Computed values

In the lab, Ca4Al6O12(SO4) (ye'elimite, I4132) shows a refractive index of 1.568 (at 589 nm). We ran HSE on calcium sulfoaluminate (Ca4Al6O12(SO4)) (I-4) and found that its ε∞ is 2.40, its index of refraction (n) is 1.55, its birefringence is 0.001, its sub-bandgap reflectance is 0.046 and its electronic part of the polarisability (αel) is 30.1 Å³ per formula unit.
We ran r²SCAN on Ag3PSe4 (P-43n) and found that its calculated electronic band gap is 0.41 eV.
When kappa-phase Mo4Zr9O3 is calculated with r²SCAN, the phonon contribution to the Helmholtz free energy (T = 50 K) is 39 meV/atom, the phonon contribution to the Helmholtz free energy (T = 100 K) is 37 meV/atom, the phonon contribution to the Helmholtz free energy (T = 200 K) is 22 meV/atom, the phonon contribution to the Helmholtz free energy (T = 298 K) is -2 meV/atom, the phonon contribution to the Helmholtz free energy (T = 600 K) is -119 meV/atom and the phonon contribution to the Helmholtz free energy (T = 1000 K) is -332 meV/atom.
When ZnCdGe2P4 (I-4) (evaluated at temperature T = 600 K) is calculated with r²SCAN, the phonon frequency below which 50% of the heat is carried is 44 cm^-1 and the phonon frequency below which 90% of the heat is carried is 113 cm^-1.